First-principles data

1. hexagonal lanthanum(III) oxide, silicon–hydrogen defect pair (Si_La–H_i), q = -2: r2SCAN (remark: such values missed their lab check, which had only other elements) La 3d XPS binding energy shift from the pristine host (initial-state approximation, one atom 2.0 Å away from the defect center) -0.11 eV, La 3d XPS binding energy shift from the pristine host (initial-state approximation, one atom 2.5 Å away from the defect center) 0.07 eV, La 3d XPS binding energy shift from the pristine host (initial-state approximation, one atom 2.6 Å away from the defect center) -0.05 eV, La 3d XPS binding energy shift from the pristine host (initial-state approximation, one atom 4.4 Å away from the defect center) 0.00 eV, La 3d XPS binding energy shift from the pristine host (initial-state approximation, one atom 4.5 Å away from the defect center) -0.39 eV, La 3d XPS binding energy shift from the pristine host (initial-state approximation, one atom 4.7 Å away from the defect center) 0.00 eV